Formula  Symmetry  Method  Result
Sr3BaCl4I4  I4mm, tetragonal  GGA-PBEsol  wavenumber of the lowest-lying optical phonon at the Brillouin zone centre (negative if imaginary) 16.40 cm-1; mean clamped-ion dielectric constant 3.636; static refractive index n(0) averaged over directions 1.907; double refraction (n_e − n_o) -0.061
SnInSb  P3m1, trigonal  HSE  atomic volume 29.5 Å³ per atom